DFT results

double perovskite Sr2LuBiO6, yttrium incorporated on the lutetium sublattice, sublattice concentration 1/4; OFR2; theoretical energy gap between occupied and unoccupied states: 2.102 eV
Al2 Ca4 Cu3 Zn3 in Pm; PET-MAD-S 1.6 (machine-learned potential); bulk modulus B: 56 GPa
Mo1 Nb1 Pt14 in P4/mmm, neutral nitrogen in an interstitial position, 32-atom supercell, elemental reference states; DFT-PBEsol; E_form: 2.3 eV
Al1 Ga1 In4 Sb6 in C2, silicon incorporated on the indium sublattice (site 2 of 4), sublattice concentration 1/12; DFT-HSE06; substitutional energy: 1.0 eV